Simulation summary

Calculations on MnFeCo₃Ni₃ in #99 with DFT-LDA yield an average DOS within approximately ±0.2 eV of the Fermi level of 1.377 states/eV per atom, a spin polarization near the Fermi level of 12.83 % and a largest atomic spin magnetic moment of 2.542 μ_B.
With WC, we obtain for Zr₂HgGa in #123 an average DOS within approximately ±0.2 eV of the Fermi level of 0.759 states/eV per atom and an average band velocity magnitude at EF of 3.939 10⁵ m/s.
Calculations on Hf₃WCo₂Ge₃ in #38 with AM05 yield an average DOS within approximately ±0.2 eV of the Fermi level of 0.536 states/eV per atom.
With GGA-PBEsol, we obtain for CaZn₂As₂ in #129 (remark: doubtful) an average DOS within approximately ±0.2 eV of the Fermi level of 0.259 states/eV per atom.
With HSE, we obtain for Sc₄ZrFe₅ in #123 (4 GPa) (remark: doubtful) an average DOS within approximately ±0.2 eV of the Fermi level of 0.621 states/eV per atom, a spin polarization near the Fermi level of -26.71 % and a largest atomic spin magnetic moment of 2.941 μ_B.
Calculations on Bi₃O in #193 with r²SCAN (remark: doubtful) yield an average DOS within approximately ±0.2 eV of the Fermi level of 0.288 states/eV per atom.
With r²SCAN, we obtain for PtAu₄Cu₃ in #47 an average DOS within approximately ±0.2 eV of the Fermi level of 0.307 states/eV per atom.
Calculations on Ag2Te2Se in C2/m (-3% biaxial strain in the (001) plane) with HSE yield an average DOS within approximately ±0.2 eV of the Fermi level of 0.346 states/eV per atom.
Calculations on Ir₂AgZn₅ in #139 (at the lattice parameters of Ir₂CuZn₅) with r²SCAN yield an average DOS within approximately ±0.2 eV of the Fermi level of 0.314 states/eV per atom.
With GGA-PBEsol, we obtain for Co2Pd2Pt in I4mm an average DOS within approximately ±0.2 eV of the Fermi level of 1.086 states/eV per atom, a spin polarization near the Fermi level of -43.99 %, a largest atomic spin magnetic moment of 1.833 μ_B, a local orbital moment on the most magnetic species of 0.070 μ_B, a modulus of rigidity (Hill average) of 94.31 GPa and a VRH-averaged elastic modulus E of 248.9 GPa.
With DFT-LDA, we obtain for VNi₅As in #123 an average DOS within approximately ±0.2 eV of the Fermi level of 1.083 states/eV per atom, a spin polarization near the Fermi level of 10.80 %, a modulus of rigidity (Hill average) of 65.49 GPa, a VRH-averaged elastic modulus E of 178.4 GPa, a C11 of 265.9 GPa and a C12 of 195.5 GPa.
Calculations on ordered LuIn₀.₅Ga₀.₅ in #123 with TM (remark: doubtful) yield an average DOS within approximately ±0.2 eV of the Fermi level of 0.565 states/eV per atom and an average band velocity magnitude at EF of 4.588 10⁵ m/s.